Computed values

Formula & Space group & Method & Result \\
\hline
TiCoRhAl & F-43m & r²SCAN & largest magnetic moment from the spin density integrated over an atomic sphere 1.37 μ_B \\
HfAuZn2 & F-43m & r²SCAN & CIE L* 75; CIE a* 5; CIE 1976 b* coordinate 6; C* 8 \\
Sr2CaPt9 & R-3m & r²SCAN & occupation n_5d per Pt atom 9.1; Pt 5d-band center vs. EF (occupied states) -3.21 eV \\
BaPt(AsO4)2 & P-3 & r²SCAN & occupation n_5p per Ba atom 6.0; centroid of the occupied Ba 5p PDOS (E_VBM = 0) -10.74 eV; occupation n_5d per Pt atom 7.6; centroid of the occupied Pt 5d PDOS (E_VBM = 0) -3.38 eV; occupation n_4s per As atom 0.6; centroid of the occupied As 4s PDOS (E_VBM = 0) -9.01 eV \\